Calculated properties

EuHgSn (P6₃mc) by r2SCAN meta-GGA → EFG Vzz (Hg) 12.9 ×10²¹ V/m², EFG asymmetry parameter η at the Hg site 0.00
La2IrPt3Ge4 (P-4m2) by r2SCAN meta-GGA → EFG Vzz (Ir) -13.0 ×10²¹ V/m², EFG asymmetry parameter η at the Ir site 0.00
Cs2HgBr (Cmcm) by r²SCAN+rVV10 → EFG Vzz (Hg) 15.1 ×10²¹ V/m², EFG asymmetry parameter η at the Hg site 0.83, Hg quadrupolar coupling magnitude 142 MHz, highest-frequency Hg NQR line 78.6 MHz
La₅RuPt₂ (C2/m) by r2SCAN meta-GGA → EFG Vzz (Pt) -2.21 ×10²¹ V/m², EFG asymmetry parameter η at the Pt site 0.91
SrZnIrO₅ (C2/c) by r2SCAN meta-GGA → EFG Vzz (Ir) 12.7 ×10²¹ V/m², EFG asymmetry parameter η at the Ir site 0.28, Ir quadrupolar coupling magnitude 250 MHz, highest-frequency Ir NQR line 127 MHz
Ca5AuZn4 (P4/mmm) by r2SCAN meta-GGA → EFG Vzz (Au) -5.13 ×10²¹ V/m², EFG asymmetry parameter η at the Au site 0.00, Au quadrupolar coupling magnitude 67.9 MHz, highest-frequency Au NQR line 33.9 MHz
Cs₄AuHCl₂ (P2/m) by r²SCAN+rVV10 → EFG Vzz (Au) 1.01 ×10²¹ V/m², EFG asymmetry parameter η at the Au site 0.02, Au quadrupolar coupling magnitude 13.3 MHz, highest-frequency Au NQR line 6.67 MHz
YRhPtSi₂ (P4/nmm) by r2SCAN meta-GGA → EFG Vzz (Rh) -0.43 ×10²¹ V/m², EFG Vzz (Pt) 2.05 ×10²¹ V/m², EFG asymmetry parameter η at the Pt site 0.00
YIrGa₆ (P4/mmm) by r2SCAN meta-GGA → EFG Vzz (Ir) 5.38 ×10²¹ V/m², EFG asymmetry parameter η at the Ir site 0.00, Ir quadrupolar coupling magnitude 106 MHz, highest-frequency Ir NQR line 53.0 MHz
Sr2RhIrAl4 (Amm2) by r2SCAN meta-GGA → EFG Vzz (Ir) 21.9 ×10²¹ V/m², EFG asymmetry parameter η at the Ir site 0.09, Ir quadrupolar coupling magnitude 433 MHz, highest-frequency Ir NQR line 217 MHz
Ba₂AuTe₃ (Cmcm) by r²SCAN+rVV10 → EFG Vzz (Au) -3.87 ×10²¹ V/m², EFG asymmetry parameter η at the Au site 0.72, Au quadrupolar coupling magnitude 51.1 MHz, highest-frequency Au NQR line 27.7 MHz
Y₂RhIrSi₂ (Pmc2₁) by r2SCAN meta-GGA → EFG Vzz (Ir) 14.0 ×10²¹ V/m², EFG asymmetry parameter η at the Ir site 0.67, Ir quadrupolar coupling magnitude 275 MHz, highest-frequency Ir NQR line 148 MHz
Hf₂NiPt (Amm2) by r2SCAN meta-GGA → EFG Vzz (Pt) 35.4 ×10²¹ V/m², EFG asymmetry parameter η at the Pt site 0.14
Co₅Pt₄ (I4/mmm) by r2SCAN meta-GGA → EFG Vzz (Pt) -7.29 ×10²¹ V/m², EFG asymmetry parameter η at the Pt site 0.23
La₂MgAl₂ (P4/mbm) by r2SCAN meta-GGA → EFG Vzz (La) 8.18 ×10²¹ V/m², EFG asymmetry parameter η at the La site 0.15, La quadrupolar coupling magnitude 40.7 MHz, highest-frequency La NQR line 8.71 MHz, EFG Vzz (Mg) 1.49 ×10²¹ V/m², EFG asymmetry parameter η at the Mg site 0.00
Y2PdPtGa4 (Amm2) by r2SCAN meta-GGA → EFG Vzz (Pt) 12.0 ×10²¹ V/m², EFG asymmetry parameter η at the Pt site 0.47
La₃PtSi₃ (C2/m) by r2SCAN meta-GGA → EFG Vzz (Pt) 44.1 ×10²¹ V/m², EFG asymmetry parameter η at the Pt site 0.23
Sc3IrC4 (Immm) by r2SCAN meta-GGA → EFG Vzz (Ir) 23.5 ×10²¹ V/m², EFG asymmetry parameter η at the Ir site 0.20, Ir quadrupolar coupling magnitude 464 MHz, highest-frequency Ir NQR line 233 MHz
Ca₈IrSn₂ (C2/m) by r2SCAN meta-GGA → EFG Vzz (Ir) 6.53 ×10²¹ V/m², EFG asymmetry parameter η at the Ir site 0.72, Ir quadrupolar coupling magnitude 129 MHz, highest-frequency Ir NQR line 69.8 MHz
BaMg₉Au₂ (I4₁/amd) by r2SCAN meta-GGA → EFG Vzz (Au) 8.72 ×10²¹ V/m², EFG asymmetry parameter η at the Au site 0.84
Cu₂Au₄Zn (I4/mmm) by r2SCAN meta-GGA → EFG Vzz (Au) 17.4 ×10²¹ V/m², EFG asymmetry parameter η at the Au site 0.50
Sr₃Pt₂Ga₉ (Immm) by r2SCAN meta-GGA → EFG Vzz (Pt) 13.3 ×10²¹ V/m², EFG asymmetry parameter η at the Pt site 0.24
Zr8Ni3Au (C222) by r2SCAN meta-GGA → EFG Vzz (Au) 6.21 ×10²¹ V/m², EFG asymmetry parameter η at the Au site 0.29, Au quadrupolar coupling magnitude 82.2 MHz, highest-frequency Au NQR line 41.7 MHz
NaAuBr4·2H2O (Pnma) by r²SCAN+rVV10 → EFG Vzz (Au) -2.07 ×10²¹ V/m², EFG asymmetry parameter η at the Au site 0.40